Calculated properties

short-circuited TiN(111)/Hf0.5Zr0.5O2(001)/TiN(111) capacitor with a polar Pca2_1 film and Ti-terminated electrodes, 8 cation planes thick, ordered alloy, rock-salt TiN strained to fit the film, abrupt single-domain model, polarization counted from cubic fluorite, with 1/2 O added and 1/2 H added for each outermost cation at its top interface, polarized toward the top interface, at the interface that the polarization points toward | r2SCAN+rVV10 (remark: not checked against measurements; the film reconstructed here) | number of contacts from film Zr to electrode Ti, normalized by interface area 11.4 per nm² | shortest contact distance between film Zr and electrode Ti atoms 2.88 Å | mean interfacial bond length between film Zr and electrode Ti 3.35 Å | number of contacts from film Hf to electrode Ti, normalized by interface area 11.4 per nm² | shortest contact distance between film Hf and electrode Ti atoms 3.00 Å | mean interfacial bond length between film Hf and electrode Ti 3.24 Å